DFT results

Within GW (G0W0@r2SCAN), a neutral Li vacancy in Li6PO5Cl (F-43m) (52-atom cell) is found to have a calculated largest energy gap near the Fermi level of 5.184 eV and a calculated energy of the lowest unoccupied state relative to the highest occupied state of 3.134 eV.

A (001) slab of clinopyroxene CaZnGe2O6 (10.5 Å film) was studied in DFT-HSE06, where its VBM depth below vacuum equals 7.30 eV.

A thin (001)-oriented layer of CaSn2Te3 (about 13 Å thick ({110} on the underlying cubic axes)) was studied in DFT-PBEsol, where its VBM depth below vacuum equals 4.75 eV.

TaWS4 (Pmmn) was studied in rVV10, where its DOS near E_F (about ±0.4 eV) equals 0.465 states/eV per atom, its shear modulus (VRH average) equals 32.24 GPa, its Hill-averaged Young's modulus equals 81.46 GPa and its VRH Poisson's ratio equals 0.264.

Within DFT-r2SCAN, a neutral silicon-site vacancy in SrCaZn2Si2 (No. 164) (24-atom cell) is found to have a DOS near E_F (about ±0.4 eV) of 0.356 states/eV per atom.

A palladium atom occupying a tin lattice site in silver zinc tin sulfide (No. 121) (1 in 4) was studied in DFT-HSE06 (remark: doubtful), where its net spin magnetization integrated over the cell equals 0.000 Bohr magnetons and its maximum spin magnetic moment on a single atom equals 0.000 Bohr magnetons.

Within DFT-HSE06, Mg6Pd2Zn (No. 164) is found to have a DOS near E_F (about ±0.4 eV) of 0.255 states/eV per atom.

Within r2SCAN+SOC, a (100) slab of TiTa8 (No. 139) (9.8 Å film) is found to have a vacuum work function of 3.77 eV.

Within PBEsol+DMFT, a neutral Rh vacancy in Nb6MnRh (Pm-3) (32-atom cell) is found to have a largest local d moment surviving at long times in the paramagnet of 1.204 Bohr magnetons and a maximum short-time (τ = 0) d-shell moment of 2.478 Bohr magnetons.

K2TeBr4I2 (No. 12) was studied in vdW-DF-cx (remark: doubtful: it includes the strain energy of another functional's geometry), where its formation energy from the elements equals -1.27 eV atom⁻¹.

Within DFT-HSE06, neutral magnesium on the lanthanum site in MgLa2MoO6 (No. 148) (30-atom cell) is found to have a DOS near E_F (about ±0.4 eV) of 0.115 states/eV per atom, a spin polarisation near the Fermi level of 100 %, a net spin magnetization integrated over the cell of 5 Bohr magnetons and a maximum spin magnetic moment on a single atom of 1.070 Bohr magnetons.

Co4NiPtAl6 (No. 12) was studied in DFT-r2SCAN, where its formation energy from the elements equals -0.65 eV atom⁻¹.

A (101) slab of Ti4NbGa3 (No. 140) (11.2 Å film) was studied in DFT-HSE06, where its vacuum work function equals 3.94 eV.

A (010) slab of TiTaNi2Si2 (No. 38) (5.9 Å film) was studied in DFT-r2SCAN, where its average distance from each atom to its closest neighbor equals 2.410 Å, its slab thickness between the outermost nuclei equals 4.202 Å and its separation of the closest pair of atoms equals 2.290 Å.

A neutral germanium-site vacancy in copper germanide (No. 194) (24-atom cell) was studied in DFT-HSE06, where its DOS near E_F (about ±0.4 eV) equals 0.187 states/eV per atom.

Within DFT-PBEsol, V2CrPd (No. 40) is found to have a formation energy from the elements of -0.05 eV atom⁻¹.

A (11-20) slab of TiMoC (No. 160) (9.1 Å film) was studied in DFT (LDA) (remark: doubtful: it includes the strain energy of another functional's geometry), where its surface energy σ equals 3.41 J m-2.

Within DFT-r2SCAN, Cd3ZnS2Se2 (No. 156) is found to have an a of 4.147 Å and a unit-cell edge length c of 13.76 Å.

Neutral selenium on the sulfur site (site 1 of 7) in Cd8S7Se (No. 156) (48-atom cell, from the pure elements) was studied in r2SCAN-L (remark: doubtful: it includes the strain energy of another functional's geometry), where its formation energy equals 0.20 eV.

A (100) slab of Au8Ag3 (No. 12) (13.2 Å film) was studied in DFT-HSE06, where its calculated energy gap equals 0.00 eV.

Within r2SCAN+D4, a strontium atom occupying a potassium lattice site (site 1 of 2) in RbK2BiI6 (No. 146) (1 in 8) (remark: doubtful: it includes the strain energy of another functional's geometry) is found to have a substitution energy of -0.27 eV.

Within PET-OMat-S (machine-learned potential), Zr6MnPb2 (No. 189) is found to have a bulk modulus of 95 GPa.

A thin (001)-oriented layer of FeRh2Al8 (about 11 Å thick (on the ordered crystal's own axes), with Ga for the outermost Al) was studied in HISS, where its net spin moment equals 0.11 μB/atom.

A nanosheet of Hf2TiTe6 (No. 148) (1 layer) was studied in DFT-PBEsol (remark: doubtful), where its vacuum work function equals 4.77 eV.